Q: What does r²SCAN give for the (101) facet of LiTa5Os4 in C2/m?
A: The surface energy is 2.75 J/m2.

Task: estimate the r²SCAN result for the (021) facet of InP2O2N3 in Cm (remark: may be polar).
Answer: surface energy 1.36 J/m2

Q: What does r²SCAN give for the (0001) facet of Mo13N24 in P-6m2?
A: The surface energy is 1.08 J/m2.

Q: What does r²SCAN give for the (101) facet of ThMo2O8 (thorium molybdate) in P4/nnc?
A: The surface energy is 0.33 J/m2.

Q: What does r²SCAN give for the (010) surface of RbCu2VSeS3 in Ama2?
A: The surface energy is 0.16 J/m2.

Task: estimate the r²SCAN result for the (001) facet of beta-BaZn2P2.
Answer: surface energy 0.59 J/m2

Task: estimate the r²SCAN result for the (11-1) surface of Lu8O11 in Cc.
Answer: surface energy 1.28 J/m2

Task: estimate the r²SCAN result for the (102) facet of Sr4NiFeGe2O12 in P4/mmm.
Answer: surface energy 0.98 J/m2

Task: estimate the r²SCAN result for the (010) surface of NaSr15Ir8Ta8O48 in P1.
Answer: surface energy 1.58 J/m2

Task: estimate the r²SCAN result for the (210) facet of Ru2HfSi in Fm-3m.
Answer: surface energy 2.70 J/m2

Q: What does r²SCAN give for the (101) facet of SrGdO2F in Pnma?
A: The surface energy is 0.94 J/m2.

Task: estimate the r²SCAN result for the (116) surface of ThCr2Si2-type LuIr2Si2 in I4/mmm.
Answer: surface energy 1.92 J/m2